Task: estimate the LDA result for an ultrathin sheet of Pt2STe3 (C2/m, no. 12) (2L).
Answer: computed band gap 0.00 eV

Task: estimate the OFR2 result for a (001) film of Ge3Te4 (about 12 Å thick, with S for the outermost Te).
Answer: computed band gap 0.00 eV

Q: What does r2SCAN+D4 give for CsBrClF (P63mc) (remark: doubtful: it includes the strain energy of another functional's geometry)?
A: The energy of mixing from CsBrF2 and CsBrCl2 in the P63/mmc structure is -1.752 meV/atom.

Q: What does HSE06 give for K2MoO2S2 (C2/c, no. 15)?
A: The computed widest gap near the Fermi level is 3.097 eV and the computed gap between filled and empty levels is 3.097 eV.